Calculated properties

DFT-PBE gives the (100) surface of tungsten titanium oxide WTiO4 (I-4m2) (3.9 Å slab) a specific surface energy of 0.70 J m-2.
DFT-r2SCAN predicts that the (10-10) surface of C14 Laves phase CaLi2 (5.3 Å slab) has an electronic density of states near the Fermi level (within about 0.2 eV) of 0.735 states/eV per atom.